| formula | space group | theory | result |
|---|---|---|---|
| Sr3LaAl8 | R3m | r2SCAN | C11 113 GPa; C12 26.8 GPa; C13 28.1 GPa; C33 114 GPa; C44 42.9 GPa; C14 0.9 GPa |
| Mg₂AsI | R-3m | r2SCAN+rVV10 | ΔH_f -0.9 eV per atom |